Calculated properties

crystal & case & theory & remark & segregation energy E$_{seg}$ (zero: solute substituting in bulk CuAl$_2$, negative: bound) [eV] \\
\hline
Zn substituting for Cu at the (211) twin boundary in θ-CuAl2 & substituting for Cu 0.5 Å from the boundary plane, one solute atom per 0.74 nm² & r²SCAN & not checked against measurements & 0.03 \\